At the PET-OMat-S (machine-learned potential) level, CaPtPdGe2 [I-4m2] shows a lowest q = 0 optical phonon frequency ν_opt (minus sign if imaginary) of 55.55 cm⁻¹.